Calculated properties

Crystal, Case, Theory, ⁷⁵As nuclear quadrupole coupling constant [MHz], Voronoi spin population of the atom [electrons]
gallium(III) arsenide (GaAs), "Wᵢ, charge +1, spin 1/2, about C3v symmetry, nucleus: As with 4 Ga at 2.37 to 2.46 Å, 5.11 Å from the atom with the most spin", PBEsol on HSE06 geometries, 46.6, 0.039